formula, case, theory, remark, quadrupole coupling C_Q of ¹¹⁵In [MHz]
amorphous InGaZnO4, "In atom (bonded to 5 O; 2.64 Å from the defect) at an O vacancy holding two H (charge +2; as one H on metal and a hydroxyl; the missing O was bonded to 2 Ga and 1 Zn; nearest metals Ga at 2.0 Å, Zn at 2.1 Å, Ga at 2.5 Å, Ga at 3.1 Å and In at 3.4 Å)", LAK on r2SCAN geometries, "such values missed their lab check, which had only other elements; a learned potential made the glass", 201